DFT results

Compound; Symmetry; Theory; Calculated band-gap energy [eV]
Zr16TlPbC8Te6; Amm2; r²SCAN; 0.00